MgB$_{4}$O$_{7}$ (P6$_{1}$22), gap: HSE06, wavelength: 150, thickness: 500 by an independent-particle absorption spectrum (r2SCAN+rVV10, shifted to HSE06's gap) → theoretical absorption onset offset E$_{onset}$ − E$_{g}$ 0.56 eV, n at 150 nm 1.85, birefringence value (Δn) at λ = 150 nm 0.009
MoAsO$_{4}$ (Pna2$_{1}$), gap: HSE06, wavelength: 589, thickness: 500 by an independent-particle absorption spectrum (r2SCAN+U, shifted to HSE06's gap) → theoretical absorption onset offset E$_{onset}$ − E$_{g}$ 0.21 eV, n at 589 nm 2.97, birefringence value (Δn) at λ = 589 nm 0.965
V2O3 (C2/c), gap: own, wavelength: 589, thickness: 500 by r2SCAN+U → theoretical absorption onset offset E$_{onset}$ − E$_{g}$ 0.10 eV, theoretical Kane energy at the minimum direct band gap 0.14 eV, n at 589 nm 2.45, birefringence value (Δn) at λ = 589 nm 0.507
Rb$_{5}$GeO$_{3}$(NH)(NH$_{2}$) (P$\bar{1}$), gap: HSE06, wavelength: 589, thickness: 500 by an independent-particle absorption spectrum (r2SCAN, shifted to HSE06's gap) → theoretical absorption onset offset E$_{onset}$ − E$_{g}$ 0.52 eV, n at 589 nm 1.69, birefringence value (Δn) at λ = 589 nm 0.046